Simulation summary

[RPBE//rev-vdW-DF2] Al(N(CH3)2)3 adsorbed on Al/Ni-terminated NiAl(110) precovered with 3.0 (EtCp) per nm², 1.64 nm² cell (remark: the same calculation in rev-vdW-DF2 missed its lab check on clean surfaces; it may split as it lands; it binds differently on the clean surface): adsorption energy penalty vs. the clean surface (positive = weaker binding) = 1.13 eV
[optB88-vdW//rev-vdW-DF2] reaction Sc(Me-amd)Cp2* → ScCp2* + Me-amd* on Al/Sc-terminated Al3Sc(111) precovered with 2.5 CH3CH(CH2)CH3 per nm², 2.03 nm² cell, Me-amd: N,N'-dimethylacetamidinate (remark: the same calculation in rev-vdW-DF2 missed its lab check on clean surfaces' barriers; the barrier may be far too high, as the path may not begin at the reactant's lowest pose): activation barrier relative to the adsorbed reactant = 2.47 eV, apparent activation energy relative to the gas-phase reactant = 0.82 eV
[ωB97M-V/SMD//B3LYP-D4] Si–O scission in Si(OH)F2-OH by HF2⁻(aq), 3 further explicit waters, etchant at 1 mol/L, associative path (remark: this method missed its lab check): G(reactant complex) − G(separated reactants) at 25 °C = 0.8 kJ mol⁻¹, Gibbs free energy of the first intermediate (adduct) relative to the separated reactants at 25 °C = -6.7 kJ mol⁻¹, G_rel of the 2nd TS (2 H transfers, T = 25 °C, zero at isolated reactants) = 20.2 kJ mol⁻¹, free energy of intermediate 2 (an adduct) with respect to the isolated reactants at 25 °C = 10.4 kJ mol⁻¹, Int3 adduct free energy vs. free reactants (25 °C) = 10.6 kJ mol⁻¹
[r²SCAN on r²SCAN+rVV10 geometries] bare NiSi(010), in the setting Pnma, whose b is the shortest axis, Al atom (bonded to O and 2 C, and to 2 Ni of the surface) of intact adsorbed AlMe2(OiPr), coverage 0.44 per nm² (remark: the thin slab distorts; the surface is metastable, as it has a lower form; at best metastable, as a reacted form is lower): ground-state partial charge on Al from Bader analysis = 2.24 e, final-state partial charge on Al from Bader analysis, including the charge of the core hole = 1.85 e, adsorbate's uptake of Bader electrons in response to core ionisation (overstates the charge transfer) = 1.04
[rev-vdW-DF2] HCHO* → HCO* + H* on Ru(0001) precovered with 5.9 Cl/nm², 1.02 nm² cell: stretched C-H bond length in the TS geometry (bond breaking) = 1.48 angstrom, TS imaginary mode frequency with a frozen slab (absolute value) = 574 cm^-1, Q_ads^TS (Bader, net) = -0.49 e, zero-point vibrational energy correction to the forward reaction barrier = -0.14 eV
[optB88-vdW on rev-vdW-DF2 geometries] bare Ag(111) substrate, ordered monolayer of the alkyne C8H6 (R-C≡CH → RCC* + ½ H2, R = phenyl), 3.97 molecules per nm², 2 per cell (remark: this kind of calculation missed its lab check; such changes were mostly too negative; noisy by about 0.05 eV): overlayer-induced change in work function ΔW = -1.17 eV
[r²SCAN-D4/SMD//B3LYP-D4] the aqueous oxidation of the Zn-Te bond of Zn(OH)(H2O)2-TeH (a cluster model of ZnTe) by Br2, 3 further explicit waters, etchant at 1 mol/L, multistep oxidation (remark: this method missed its lab check; includes the metal's uptake of water; the metal may hold too few waters): G(reactant complex) − G(separated reactants) at 25 °C = -3.2 kJ mol⁻¹, Gibbs energy of activation Δ‡G for TS1 measured from the isolated reactants (formation of the Te-Br bond, 25 °C) = 2.8 kJ mol⁻¹, ΔG_INT1 vs. separate reactants (bond unbroken, no new ligand other than H2O on the metal, 25 °C) = -109.1 kJ mol⁻¹, Gibbs energy of intermediate II relative to the separated reactants, post-oxidant-cleavage, bond intact, no new non-water group on the metal, 25 °C = -133.9 kJ mol⁻¹, Gibbs energy of the third intermediate relative to the separated reactants (with the bond whole and no new group other than water on the metal after the oxidant has split, 25 °C) = -185.5 kJ/mol
[r²SCAN+rVV10] non-crystalline HfAl2O5, reaction Hf-O + HCl → Hf-Cl + H-O of one molecule with one Hf-O bond, at one 2.07 Å bond picked as typical, with the attacked Hf bonded to 7 O, and the leaving O to 1 Al and 2 Hf at angles of 109° and 114° to the bond, in the product (remark: a learned potential made the glass; other bonds change too; the molecule falls apart with no barrier; the attacked bond doesn't fully break): partial charge of the attacked hafnium from Bader analysis = 2.61 e, QTAIM charge of the leaving O atom = -1.42 e, q_Bader(Cl of the molecule) = -0.67 e, net atomic charge of the transferred H from Bader analysis = 0.66 e
[HSE] a Ga vacancy near the interface of HfO2 on GaAs(110), 7.1 Å into the GaAs from interface 2, the lower (110) face of GaAs against HfO2, at a site bonded to 4 As (remark: one site in one model; this method missed its lab check): -2/-3 CTL relative to the GaAs VBM = 0.67 eV, CTL (-2/-3) depth below the GaAs CBM = 0.58 eV, defect level (-2/-3) above E_V of a-HfO2 = 3.86 eV, thermodynamic transition level (-2/-3), energy below the conduction band minimum of amorphous HfO2 = 1.69 eV
[PBEsol ΔSCF on r²SCAN+rVV10 geometries] clean β-Ga2O3(010) surface, surface O atom (bonded to 2 Ga, and to Ga of the adsorbate; 0.1 Å below the adsorbate-free surface's top heavy atom) beside reacted GaEt3 (split into C4H10Ga (on O) and C2H5 (on Ga)), coverage 0.73 per nm² (remark: its lab check passed, but had no case like this; the surface is metastable, as it has a lower form; other products may be lower): O 1s core ionization energy (relative to the vacuum level of the surface with no adsorbate, calibrated using one experimental peak) = 536.42 eV, O 1s binding energy shift relative to the substrate peak = 0.00 eV
[r²SCAN] amorphous indium gallium oxide with an atomic In:Ga ratio of 1:5, O atom (neighbours Ga at 1.86 Å (which has 4 O), Ga at 1.91 Å (4 O), Ga at 2.03 Å (4 O); 1.69 Å from the defect) at an O vacancy (charge +2; the missing O was bonded to 3 Ga; nearest metals Ga at 2.2 Å, Ga at 2.3 Å, Ga at 2.3 Å, Ga at 3.4 Å and In at 3.4 Å) (remark: such values missed their lab check; a learned potential made the glass): C_Q(¹⁷O) = 5.69 MHz, η_Q = 0.25
[r²SCAN+rVV10] bare CoSi2(111), ending in a Si-Co-Si trilayer, I atom (in I3Ti; bonded to Ti, and to Co and Si of the surface) of reacted TiI4 (split into I3Ti (on Co and Si) and I (on Co and Si)), coverage 0.91 per nm² (remark: other products may be lower): bond distance R(I–Ti) = 2.99 angstrom, I–Co(surf) bond length = 2.64 angstrom, I–Si(surf) bond length = 2.77 angstrom, vertical position with respect to the top non-H surface atom prior to adsorption = 2.2 angstrom
[G0W0@ωB97X-D3(BJ)//ωB97X-D3(BJ)] gaseous SiH(NMe2)3, name: tris(dimethylamino)silane (3DMAS) (remark: not checked against measurements): binding energy of occupied level 14, counted from the highest, with levels of like energy grouped = 20.1 eV, binding energy of occupied level 15, counted from the highest, with levels of like energy grouped = 21.1 eV, binding energy of occupied level 16, counted from the highest, with levels of like energy grouped = 22.8 eV, binding energy of occupied level 17, counted from the highest, with levels of like energy grouped = 27.3 eV, binding energy of occupied level 18, counted from the highest, with levels of like energy grouped = 27.9 eV
[HSE] HfZrO4 in Pc, La on Hf's site next to Ta on Hf's site, an ordered alloy, in its lowest form at each charge (remark: not checked against measurements): ΔE_f (q = 0) at a hydrostatic volume change ΔV/V_0 = -1.5% = 215 meV, ΔE_f (q = 0) at a hydrostatic volume change ΔV/V_0 = +1.5% = -215 meV, formation energy at -2% (001) biaxial strain relative to the unstrained crystal, q = 0 = 391 meV, formation energy at +2% (001) biaxial strain relative to the unstrained crystal, q = 0 = -415 meV, ΔE_f (q = 0) at -1% strain under uniaxial stress along [100] = 60 meV, ΔE_f (q = 0) at +1% strain under uniaxial stress along [100] = -64 meV
[r²SCAN+rVV10] NiCl2(10-14), ligand transfer Cl* + Hdmae → dmae* + HCl (dmae = 2-dimethylaminoethoxide), which hands dmae to a top Ni atom (originally bonded to 5 Cl), 1.44 nm² cell (remark: not checked against measurements): adsorption energy E_ads prior to reaction, with negative values for exothermic adsorption = -1.59 eV, reaction energy before product desorption, relative to the separated reactants = -0.72 eV, ΔE_r between separated reactants and separated products, surface in its lowest-lying structure found = -0.74 eV
[r²SCAN] tantalum carbide in Fm-3m, cubic, interstitial magnesium atom (Mg_{i}) (remark: not checked against measurements): dissolution energy of Mg, referenced to bulk Mg = 9.72 eV
[rev-vdW-DF2] RuCl2(CO)2(ads) on RuAl(110) with Al/Ru termination (remark: this method missed its lab check): formation energy relative to Ru(s), CH4(g), H2O(g), HCl(g) and H2(g) = -0.14 eV
[PBEsol on HSE06 geometries] tetragonal germania, germanium-site zinc (Zn_{Ge}), charge -1, spin 1/2, about D2h symmetry, nucleus: O with 3 Ge at 1.87 to 1.91 Å, 4.43 Å from the atom with the most spin, mean of 8 alike (remark: not a gapped ground state in this method): ¹⁷O Fermi contact term = -1.30 MHz, ¹⁷O anisotropic HFCC A_aniso (A∥ = A_iso + 2A_aniso) = -2.83 MHz, ¹⁷O quadrupolar coupling constant C_Q = 7.58 MHz, Voronoi spin population of the atom = 0.017 electrons
[r²SCAN+rVV10] adsorbate-free W(110), gain peak (mostly the symmetric C-H stretch of CH2 bonded to C and S) in the infrared difference spectrum (after less before, reacting groups only, field normal to the surface, 20 cm-1 line width) of the step EtSH → SEt* + H* (EtSH dissociates at a bond to H), 1.1 nm² cell (remark: not checked against measurements; the product may have lower forms): infrared intensity per cell of a single line as high as the gain peak = 1.4 km/mol
[HSE] substitutional Si on an Hf site near the amorphous HfO2/amorphous In3GaZn2O8 interface, 2.5 Å into the amorphous HfO2 from interface 1, at a site bonded to 8 O (remark: one site in one model; the glass itself may hold the carrier; involves a charge at which the stack's own anions bond to each other; not converged with the cell's size; this method missed its lab check; includes rebonding): mass-weighted displacement ΔQ between charge states +4 and +2 = 17.7 amu^½ Å
[HSE06-D3(BJ)//r²SCAN+rVV10] H-terminated Ge(100)-(2×1) (one H per dimer atom), etch step (*Ge)2(*GeH)Ge(OCH3) + H2O(g) → (*Ge)2Ge(OCH3)(OH) + *GeH2 (H2O breaking the Ge-Ge dimer bond), 1.28 nm² cell (remark: its k-points omit Γ, so the gap may be too wide): calculated band gap of the thin slab before the reaction step, including surface states = 1.74 eV, pre-reaction highest occupied energy level of the slab with respect to vacuum = -5.20 eV, E_LUMO (slab, before reaction, vs. vacuum) = -3.45 eV, calculated thin-slab band gap including surface states at the transition state = 1.75 eV, calculated E_gap (thin slab, incl. surface states, products adsorbed) = 1.84 eV
[ωB97M-V//ωB97X-D3(BJ)] gaseous PtCl2(PMe3), name: dichloro(trimethylphosphine)platinum (remark: not checked against measurements): IE_v = 8.38 eV, AIE = 8.14 eV, electron affinity at the fixed neutral geometry = 1.10 eV, adiabatic electron affinity (AEA) = 1.66 eV, vertical detachment energy of the anion = 2.83 eV
[TASK] a Ga dangling bond (backed by three N) with added SH near the interface of Al2SiO5 on GaN(0001), 0.8 Å into the GaN from interface 1, the Ga face, (0001), of GaN against Al2SiO5 (remark: one site in one model; a metastable level in HSE06; a lower structure may be missing; the passivant also bonds to other atoms; a nearby site is lower; a lower state of another sort isn't counted; includes a wider rearrangement of the stack; its depth differs with its charge; the same calculation in HSE06 missed its lab check): +2/+1 CTL relative to the GaN VBM = 2.37 eV
[HSE06 on r²SCAN geometries] amorphous indium zinc oxide with an atomic In:Zn ratio of 1:2, O atom (bonded to 1 In and 4 Zn; to 1 In and 3 Zn without the defect; 2.97 Å from the defect) at interstitial H (charge -1; as a hydroxyl; nearest metals Zn at 2.4 Å, In at 2.5 Å, Zn at 2.6 Å, In at 2.7 Å and Zn at 2.7 Å) (remark: such values missed their lab check; a learned potential made the glass; it may ionize in a larger cell; metals trap two of the electrons, and in HSE06 such forms are almost never as stable as charge +1): C_Q(¹⁷O) = -2.99 MHz
[r²SCAN molecular dynamics] aluminum arsenide in F-43m, cubic, PKA on the As sublattice, bonded to 4 Al, 144-atom cell at 0 K, kicked along [0.75 0.4 1], 54° from pointing at a bonded neighbour, on a line that passes 1.4 Å from the As atom 3.8 Å ahead, one trajectory after a recoil of 17.2 eV: E_kin of the PKA at 60.27 fs = 3.94 eV, E_kin of the PKA at 92.13 fs = 2.12 eV, E_kin of the PKA at 134.41 fs = 1.11 eV, E_kin of the PKA at 201.93 fs = 1.04 eV, E_kin of the PKA at 304.2 fs = 0.12 eV, E_kin of the PKA at 450.29 fs = 0.05 eV
[r²SCAN] Pt2Si in I4/mmm, free-standing 1.65 nm thick (101) film, 15 atomic layers, both faces Pt-terminated and cut 0.82 Å above the next Si layer, 300 K, current along [010], by projection on atomic spheres: layer-resolved ballistic conductance fraction (layer 1 from the top, Pt plane) = 9.9 %, layer-resolved ballistic conductance fraction (layer 2 from the top, Si plane) = 2.0 %, layer-resolved ballistic conductance fraction (layer 3 from the top, Pt plane) = 8.9 %, layer-resolved ballistic conductance fraction (layer 4 from the top, Pt plane) = 8.7 %, layer-resolved ballistic conductance fraction (layer 5 from the top, Si plane) = 1.5 %, layer-resolved ballistic conductance fraction (layer 6 from the top, Pt plane) = 8.9 %
[harmonic transition-state theory on optB88-vdW//rev-vdW-DF2] reaction SiH3CH3* → CH3* + SiH3* on Si-terminated PtSi(011) (axes b < a < c) precovered with 3.8 CH2CHCH2 per nm², 1.58 nm² cell (remark: the same calculation in rev-vdW-DF2 missed its lab check on clean surfaces' barriers; the barrier may be too high, as the path starts above the reactants' lowest state): 200 °C forward rate constant, log10(k/s⁻¹) = -12.2, 300 °C forward rate constant, log10(k/s⁻¹) = -8.2, 400 °C forward rate constant, log10(k/s⁻¹) = -5.3, log10 of the reverse rate coefficient in s⁻¹ per surface site at 300 °C, for unit coverages of the reacting species = -13.3, log10(reaction probability per collision from the gas) at 300 °C, site blocking by the layer ignored = -19.3
[r²SCAN+rVV10] α-cristobalite SiO2(101) with 4.9 single silanols per nm², C atom (in C2H5Cl3W; bonded to 2 H, C and W) of the adsorbed product of the step O-WCl4* + BEt3 → O-WEtCl3* + BEt2Cl (earlier: WCl5 binds at O-H and loses Cl as HCl), coverage 0.61 per nm² (remark: the product may have lower forms): shortest C–H bond = 1.09 angstrom, longest C–H bond length = 1.10 angstrom, C-C bond distance = 1.53 angstrom, bond distance R(C–W) = 2.09 angstrom, vertical position with respect to the top non-H surface atom prior to adsorption = 2.6 angstrom
[r²SCAN] InGaZnO4 (amorphous, quench rate = 3 K/ps), Ga atom (neighbours O at 1.75, 1.77 and 1.78 Å; nearest metal Ga at 3.07 Å; 2.72 Å from the defect) at an O vacancy (charge +2; the missing O was bonded to 1 Ga and 2 Zn; nearest metals Zn at 2.2 Å, Ga at 2.7 Å, Zn at 2.8 Å, Zn at 3.0 Å and Ga at 3.5 Å) (remark: such values missed their lab check; a learned potential made the glass; includes a lasting rearrangement of the glass): gallium-71 quadrupolar coupling C_Q = 62.0 MHz, η_Q = 0.17
[binary-encounter-Bethe (BEB) theory on G0W0 levels//ωB97X-D3(BJ)] gaseous RhMe(CO), name: carbonyl(methyl)rhodium (remark: not checked against measurements): electron-impact total ionization cross section (TICS) at 8 eV = 0.0508 Å², electron-impact total ionization cross section (TICS) at 10 eV = 0.748 Å², electron-impact total ionization cross section (TICS) at 12 eV = 1.78 Å², electron-impact total ionization cross section (TICS) at 15 eV = 3.35 Å², electron-impact total ionization cross section (TICS) at 20 eV = 6.25 Å², electron-impact total ionization cross section (TICS) at 30 eV = 10.2 Å²
[r²SCAN+rVV10] hydroxylated ZnO(10-10) (wurtzite) with 3.0 terminal OH, 3.0 bridging OH and 3.0 H2O per square nanometre, reaction O-H* + ZnEt2 → O-ZnEt* + C2H6 (first ligand exchange), 1.34 nm² cell: d(Zn-O) of the new bond, product = 2.02 angstrom
[r²SCAN] amorphous In2O3 (a-In2O3), O atom (bonded to 4 In; 3.01 Å from the defect) at an O vacancy holding two H (charge 0; as two H on metals; the missing O was bonded to 3 In; nearest metals In at 2.2 Å, In at 2.3 Å, In at 2.4 Å, In at 3.2 Å and In at 3.2 Å) (remark: such values missed their lab check; a learned potential made the glass): C_Q(¹⁷O) = -2.29 MHz, η_Q = 0.76